amorphous SiO2 with a surface OH density of 4.1 nm⁻², etch step (*O)2SiF2 + MeOH(g) → (*O)SiF2(OCH3) + *OH (MeOH breaking the Si-O back bond; once the site has reacted with 1 HF), at the Si atom initially bonded to two F (1.57, 1.58 Å) and two O (1.59, 1.61 Å), 1.61 Å bond cleaved, 1.45 nm² surface cell
functional: rev-vdW-DF2//r2SCAN+rVV10
remark: not checked against measurements; one patch of a glass that a learned potential made; one site of one small amorphous model; the surface is metastable, as it has a lower form
energy change on adsorption of the intact reactant (negative if bound): -0.85 eV
energy of reaction (infinitely separated reactants to product): -0.39 eV

clean Si(111)-2×2 adatom surface, reaction SiH2Cl2(g) → SiH2Cl* + Cl* (dissociative adsorption; SiH2Cl goes to the Si rest atom and Cl to the Si adatom) at an adatom and the nearest rest atom (bare Si and bare Si), slab model with a 1.54 nm² lateral cell
functional: r2SCAN+rVV10
remark: not checked against measurements
energy of adsorption before reaction, with negative values for bound states: -0.37 eV
E_rxn (product vs. separated reactants): -2.11 eV

Si0.5Ge0.5(100)-(2×1), with one H on each dimer atom, etch step (*Ge)2(*SiH)GeH + HF(g) → (*Ge)2(*SiH)GeF + H2(g) (HF replacing H), 1.22 nm² cell
functional: ωB97M-V//r2SCAN+rVV10
remark: not checked against measurements; one random arrangement of the alloy
energy of adsorption before the reaction step (negative if bound): -0.22 eV
ΔE (separated reactants → separated products): -0.27 eV
energy of the adsorbed product state with respect to the separated reactants: -0.35 eV
energy change on desorption of the gaseous product: 0.08 eV